HfIn2Tl (I-4m2) / r2SCAN+SOC / enthalpy of formation: -0.03 eV per atom
LiInS2 (P3m1) / HSEsol / calculated electronic band gap: 3.20 eV [experimental value: LiInS2 (Pna21): band gap 3.59 eV (298 K)]
GeSiO4 (I41md) / PET-OMat-S+D3(BJ) (machine-learned potential) / average volume per atom: 8.7 Å3/atom
tetragonal InRh2Fe (P4/mmm), under 3 GPa / HSE06 / N(E) within ~0.2 eV of EF: 0.165 states/eV per atom / degree of spin polarisation around EF: 51.22 % / largest local magnetic moment (spin contribution): 3.739 Bohr magnetons
monoclinic Y2H2Te3Se (Pm) / r2SCAN+D3(BJ) / mh* (harmonic average over directions): 0.373 m_e / largest normal-mode wavenumber at the simulation cell's Brillouin-zone center: 2104 cm⁻¹ / mixing enthalpy with respect to P21/m YHSe2 and P21/m YHTe2: 13.16 meV/atom
β-CuCNS (P63mc), +1% equibiaxial strain in (10-10), other strain components zero / PBEsol / total (electronic + ionic) dielectric constant: 5.6
monoclinic SnCdO3 (C2/m) / r2SCAN+rVV10 (remark: doubtful) / mh* (harmonic average over directions): 1.534 m_e
hexagonal Ba3As2P (P-62m) / r2SCAN / enthalpy of formation: -1.29 eV per atom